w-aluminum nitride, N vacancy adjacent to a substitutional Si impurity at the Al site, charge -3, spin 1/2, about Cs symmetry, nucleus: Al with 4 N at 1.81 to 1.93 Å, 3.24 Å from the atom with the most spin, mean of 2 alike | PBEsol on HSE06 geometries (remark: the isotropic part lacks core polarization) | isotropic ²⁷Al HFCC -4.02 MHz | ²⁷Al anisotropic hyperfine constant b (A∥ = a + 2b) 0.25 MHz
corundum (alumina), interstitial Cu atom adjacent to a substitutional C impurity at the O site, charge +1, spin 1, about C1 symmetry, nucleus: Al with 5 O at 1.83 to 2.03 Å and 1 C at 2.11 Å, 2.11 Å from the atom with the most spin | HSE06 hybrid DFT (remark: the isotropic part lacks core polarization) | isotropic ²⁷Al HFCC 42.7 MHz | ²⁷Al anisotropic hyperfine constant b (A∥ = a + 2b) 5.62 MHz